First-principles data

NiRuAl3 intermetallic (#107); r2SCAN; density: 6.127 g/cm³; mean distance to the nearest neighbour: 2.510 Å
GeNa2SSe2 (#36); r2SCAN+rVV10; hole mass (harmonic mean over directions): 1.128 m_e
silver gold aluminum oxide AgAu3Al4O8 (#166); AM05; hole mass (harmonic mean over directions): 0.389 m_e
Al4As5In2Sb (#156), at 8 gigapascals; HSE06; volume: 23.3 Å³ per atom
ZrPdAuPb (F-43m); r2SCAN (remark: doubtful: the cell is unstable against strain in DFT); elastic constant C11: 113.4 GPa; elastic constant C12: 130.1 GPa; elastic constant C44: 39.92 GPa
magnesium mercury zinc telluride MgHg2Zn3Te6 (#25), at 3 gigapascals; HSE06; calculated smallest direct gap: 1.544 eV; hole mass (harmonic mean over directions): 0.238 m_e
TiNb2Mn3 intermetallic (#123); PET-OMat-S (machine-learned potential); lowest optical phonon at the zone centre (negative if imaginary): 95.37 cm⁻¹
hafnium tin vanadium selenide Hf2SnV2Se10 (#164); PBEsol (remark: doubtful: it includes the strain energy of another functional's geometry); formation energy: -0.82 eV per atom
BiO2S3SbSr2 (#2), 80% unlike-species pairs, P-1 ordering; PBEsol (remark: doubtful: it relaxed to a cell whose proportions differ from the given one's by over 8%); volume: 21.7 Å³ per atom
iron silver selenide Fe2AgSe2 (#139), keeping the Fe2TlSe2 lattice; PBEsol; mean distance to the nearest neighbour: 2.631 Å; mean distance from the Ag site to its 12 nearest neighbours: 3.394 Å
S3Se3Ti2V (#8); r2SCAN+D3(BJ); density of states within about 0.2 eV of the Fermi level: 0.296 states/eV per atom; spin polarisation near the Fermi level: 62.09 %; largest spin moment on one atom: 1.116 μB
Cd4La3CePd8 intermetallic (#166); r2SCAN; calculated band gap: 0.00 eV